When AlSn2PO6 (space group No. 163) (gap: HSE06, wavelength: 589, thickness: 500) is calculated with r2SCAN+rVV10 with independent particles and HSE06's gap, at 589 nm, the index of refraction at 589 nm is 2.17 and the birefringence Δn at 589 nm is 0.122. We ran r2SCAN with independent particles and HSE06's gap, at 589 nm on ZnBe4O5 (space group No. 4) (gap: HSE06, wavelength: 589, thickness: 500) and found that its index of refraction at 589 nm is 1.75 and its birefringence Δn at 589 nm is 0.016. When YTeI (space group C2/m) (gap: HSE06, wavelength: 589, thickness: 500) is calculated with r2SCAN+D4 with independent particles and HSE06's gap, at 589 nm, the index of refraction at 589 nm is 2.82 and the birefringence Δn at 589 nm is 0.486. When calcite-type aluminum orthoborate (space group No. 167) (gap: HSE06, wavelength: 589, thickness: 500) is calculated with r2SCAN with independent particles and HSE06's gap, at 589 nm, the index of refraction at 589 nm is 1.72 and the birefringence Δn at 589 nm is 0.069. When Bi3SbI2Br2 (space group No. 8) (gap: HSE06, wavelength: 589, thickness: 500) is calculated with r2SCAN+rVV10 with independent particles and HSE06's gap, at 589 nm, the index of refraction at 589 nm is 3.82 and the birefringence Δn at 589 nm is 0.957. We ran r2SCAN+D4 with independent particles and HSE06's gap, at 589 nm on β-bismuth monoiodide (gap: HSE06, wavelength: 589, thickness: 500) and found that its index of refraction at 589 nm is 3.69 and its birefringence Δn at 589 nm is 0.263. We ran r2SCAN+D4 with independent particles and HSE06's gap, at 589 nm on BiTeCl (space group P3m1) (gap: HSE06, wavelength: 589, thickness: 500) and found that its index of refraction at 589 nm is 3.50 and its birefringence Δn at 589 nm is 0.592. We ran r2SCAN+rVV10 with independent particles and HSE06's gap, at 589 nm on BaPb(CO3)2 (space group Pm) (gap: HSE06, wavelength: 589, thickness: 500) and found that its index of refraction at 589 nm is 1.87 and its birefringence Δn at 589 nm is 0.212. We ran r2SCAN+D3 with independent particles and HSE06's gap, at 589 nm on Hg2I3Br (space group No. 25) (gap: HSE06, wavelength: 589, thickness: 500) and found that its index of refraction at 589 nm is 2.57 and its birefringence Δn at 589 nm is 0.168. We ran r2SCAN with independent particles and HSE06's gap, at 589 nm on MgV4O5 (space group I4/mmm) (gap: HSE06, wavelength: 589, thickness: 500) and found that its index of refraction at 589 nm is 2.34 and its birefringence Δn at 589 nm is 0.042.